Within HSE06 on r²SCAN+rVV10 geometries, Sr-substituted polar orthorhombic Hf<sub>0.5</sub>Zr<sub>0.5</sub>O<sub>2</sub> with Sr on 3.12% of cation sites and 1.56% of the O sites vacant to compensate it ((111) film at +3% biaxial strain, one quasi-random Zr16Hf15SrO63 cell, uniform polarization reversal with oxygen crossing the cation planes, through Pbcm) is found to have a calculated band gap (at the transition state) of 4.95 eV.
Within r²SCAN+rVV10, a shorted metal-ferroelectric-metal structure of Pca2_1 Hf<sub>0.5</sub>Zr<sub>0.5</sub>O<sub>2</sub>(001) with Mo(110) as top and bottom electrodes (8 cation planes thick, ordered alloy, bcc Mo strained to fit the film, single domain, polarization counted from cubic fluorite, with In in place of all the outermost cations and 1/2 O removed for each outermost cation at its top interface, polarized away from the top interface, planes counted from the interface that the polarization points away from) (remark: not checked against measurements; an interface reacted) is found to have an out-of-plane polar cation-anion offset in cation plane 2 of 0.21 Å, an out-of-plane polar cation-anion offset in cation plane 3 of 0.16 Å, an out-of-plane polar cation-anion offset in cation plane 4 of 0.17 Å, an out-of-plane polar cation-anion offset in cation plane 5 of 0.16 Å, an out-of-plane polar cation-anion offset in cation plane 6 of 0.16 Å and an out-of-plane polar cation-anion offset in cation plane 7 of 0.15 Å.
Within rev-vdW-DF2, the band of the antisymmetric deformation of CH3 bonded to C (4 modes per cell) at the reacting site after the step Ru(dmbd)(CO)3 → Ru(dmbd)(CO)2* + CO* (dmbd = 2,3-dimethylbutadiene) on pristine W(110) (1.1 nm² cell) (remark: such values missed their lab check in r2SCAN+rVV10; the product may have lower forms) is found to have a harmonic wavenumber (intensity-weighted mean) of 1435 cm-1.
Er-substituted polar orthorhombic HfO<sub>2</sub> with Er on 6.25% of cation sites and 1.56% of the O sites vacant to compensate it ((001) film at +2% biaxial strain, one quasi-random Hf30Er2O63 cell, uniform polarization reversal through the tetragonal structure) was studied in r²SCAN+rVV10 (remark: not checked against measurements; the tetragonal structure is no minimum here, so the path may pass by others), where its switching barrier equals 58.8 meV per formula unit, its energy of the reversed state relative to the start, with the dopants left in place equals 14.2 meV per formula unit and its spontaneous polarization (half the charge switched along c) equals 42.6 μC/cm².